According to HISS, MnIn [P4/mmm] (remark: doubtful) has an elastic constant C44 of 20.76 GPa, a ν (Hill average) of 0.283, a longitudinal wave velocity of the polycrystalline aggregate of 3.785 km/s, a shear sound speed (polycrystalline) of 2.081 km/s and a θD from elastic constants of 252.1 K.
At the HSE06 level, Al substituting for Sn in AuInSn [P42/mmc] (1 in 8) shows a DOS within ~0.4 eV of EF of 0.316 states/eV per atom.
According to PBEsol, MoCo₂Al [Fm3̄m] has an a of 5.820 Å.
At the HSE06 level, Zr₃NbAl₁₂ [P4mm] shows a DOS within ~0.4 eV of EF of 0.246 states/eV per atom.